First-principles data

rev-vdW-DF2 gives Hf2 S4 Se2 Sn1 (P3m1) (at a pressure of 0.5 GPa) a directionally averaged hole effective mass (harmonic mean) of 0.311 m0.
SevenNet-0 (machine-learned potential) predicts that Al2 B6 N5 P3 (P3m1) (remark: without LO-TO splitting) has a top zone-centre optical mode of 1033 1/cm.
mTASK predicts that C14H14Cl2ZnN2O (P-1) (on the lattice of C14H14Cl2HgN2O) has a calculated lowest direct band-gap energy E_dir of 2.772 eV.
PBEsol predicts that As1 Sc4 Se4 (C2/m) has a V/N of 21.5 A^3/atom.
r2SCAN gives Fe1 Ir3 (Cmcm) (biaxially strained by -1% in the (001) plane) a total magnetic moment per atom of 0.00 Bohr magnetons per atom.
r2SCAN gives B4 V3 (Immm) (+3% uniaxial deformation along [001], cell otherwise fixed) (remark: doubtful) a strain energy Es of 14.93 meV per atom.
PBEsol+D3(BJ) predicts that cubic Laves phase ScIr2 (with the lattice vectors of UIr2) has a Hill-averaged Poisson ratio of 0.286, a polycrystalline longitudinal sound velocity of 4.952 km/s, an isotropic aggregate VS of 2.712 km/s and a Debye temperature ΘD from the average sound velocity of 352.8 K.
r2SCAN gives K2ZnCl2Br2 (I4/mmm) (on the lattice of K2CdCl2Br2) (remark: doubtful) a directionally averaged hole effective mass (harmonic mean) of 2.073 m0.